| Compound | Space group | System | Functional | Remark | Formation energy E_f [eV] |
|---|---|---|---|---|---|
| ordered Ge2.5Si4.5C | Pm, monoclinic | neutral vacant C site (next to 4 Si), 32-atom cell, from the pure elements | rev-vdW-DF2 | doubtful: it includes the strain energy of another functional's geometry | 0.79 |